Computed values

| Compound | Space group | Theory | Computed band gap [eV] |
|---|---|---|---|
| TiZr$_{2}$Se$_{3}$Te$_{3}$ | P3m1, trigonal | HSE06 | 0.00 |